First-principles data

Task: estimate the PBEsol ΔSCF on r2SCAN+rVV10 geometries result for a Hf atom (in Cl2HHfO; bonded to O and 2 Cl, and to 3 O of the surface) of the adsorbed product of the step O-HfCl3* + H2O → O-HfCl2(OH)* + HCl (earlier: HfCl4 binds at O-H and loses Cl as HCl) on HfO<sub>2</sub>(-111) (monoclinic, hydroxylated, 2.3 terminal OH nm⁻² + 2.3 bridging OH nm⁻²) (coverage = 0.76/nm2) (remark: not checked against measurements; the product may have lower forms; less sure for a transition metal in a compound).
Answer: core-level Hf 4f7/2 binding-energy shift (relative to Hf bonded to 4 Cl in gaseous HfCl4) -2.43 eV